DFT results

According to PBEsol, ordered BeCd0.5Zn0.5Te2 in Cm has a hole mass (harmonic mean over directions) of 0.273 m_e, a shear modulus (Hill average) of 26.56 GPa and a Young's modulus (Hill average) of 68.06 GPa.
According to LDA, ordered Mg0.5Zn0.5In2O4 in F-43m (remark: doubtful) has a hole mass (harmonic mean over directions) of 1.722 m_e.